Crystal	Space group	Case	Theory	Remark	Result
the gas-phase reaction Sc(Me-amd)3 → Sc(Me-amd)2 + Me-amd	-	Me-amd: N,N'-dimethylacetamidinate	a collision-limit estimate on PBE0-D3(BJ) with Lindemann falloff	not checked against measurements	log k upper limit (base 10, k in s⁻¹) at 300 °C and 100 Pa N2 -20.2
InGaZnO4 in the amorphous state	-	Ga atom (neighbours O at 1.86, 1.89, 1.89, 1.98 and 2.18 Å; nearest metal Zn at 2.91 Å; 4.01 Å from the defect) at interstitial H (charge 0; as H on metal; nearest metals Zn at 1.7 Å, Ga at 2.4 Å, In at 2.7 Å, Zn at 2.8 Å and Ga at 2.9 Å)	HSE06 on r2SCAN geometries	a learned potential made the glass; the structure isn't a minimum in HSE06; this method's Ga and In couplings were 30 to 70% too small in two measured radicals; the isotropic part lacks core polarization; this form is never the stable one in HSE06	a_iso for ⁶⁹Ga -27.0 MHz; principal ⁶⁹Ga hyperfine coupling constant of smallest magnitude -24.2 MHz; intermediate-magnitude ⁶⁹Ga A-tensor principal component -28.2 MHz; largest-magnitude ⁶⁹Ga A-tensor principal component -28.6 MHz
Pca2_1 HfO2:(Al,Y) with 6.25% Al and 6.25% Y on the cation sublattice and 3.12% charge-compensating V_O on the O sublattice	-	cell and ions relaxed to zero stress, single Hf28Al2Y2O62 SQS cell	PBEsol	not checked against measurements; the polar phase is strongly distorted	a 5.193 angstrom; lattice constant b 5.049 angstrom; c 5.050 angstrom
the gas-phase dissociation GeHF⁺ → GeF + H⁺	-	-	ωB97M-V//ωB97X-D3(BJ)	not checked against measurements	E_diss at 0 K 6.52 eV
CH3OH/C54-TiSi2(111) (Si-terminated)	-	-	rev-vdW-DF2	this method missed its lab check on binding energies	harmonic Gibbs free energy of adsorption at 10 Pa and 200 °C 0.73 eV; harmonic Gibbs free energy of adsorption at 10 Pa and 300 °C 0.97 eV; harmonic Gibbs free energy of adsorption at 10 Pa and 400 °C 1.20 eV
a free-standing (110) film of 6 cation layers cut from tetragonal (P42/nmc) ZrO2	-	indexed on a 3.6 × 3.6 × 5.2 Å cell, with 2 × (O added as a peroxide) on each face per 26 Å² cell	one-shot HSE06 on r2SCAN+rVV10 orbitals and geometries	not checked against measurements; the k-mesh can miss a band edge	mean electron affinity χ of the two faces, referenced to the bulk conduction band minimum 3.37 eV
molybdenum	Im-3m	unsupported (110) film with a thickness of 1.78 nm, made, thickness: 8 atomic layers, top-side adsorbate: ordered H at 7.1 atoms/nm², temperature: 300 K, transport direction: [001]	RPBE on rescaled r2SCAN geometries	not checked against measurements	ballistic conductance divided by width (G_b/W) 26.9 G₀/nm; G_ballistic/A 1.16 ×10¹⁵ S/m²; (G_bal/A)/(G_bal/A)_bulk 0.931; σ/σ_bulk (same constant τ) 0.714; ballistic conductance relative to the clean film along the same crystal direction 0.862
Ba1 Ru3 Sn6	Cmcm	r2SCAN cell and atomic positions, with b > a > c	r2SCAN + Boltzmann transport with a constant relaxation time	this method missed its lab check on Hall coefficients for a constant mean free path; so anisotropic that a polycrystal's value can lie far from the mean	low-field Hall coefficient R_0 for H ∥ a at T = 295 K -15.7 ×10⁻¹⁰ m³/C; ordinary R_H at 295 K (H ∥ b, low-field limit, negative if electron-like) 9.38 ×10⁻¹⁰ m³/C; low-field ordinary Hall coefficient R_H at 295 K for B ∥ c 28.6 ×10⁻¹⁰ m³/C; ordinary R_H at 295 K (low-field limit, directional average, negative if electron-like) 7.43 ×10⁻¹⁰ m³/C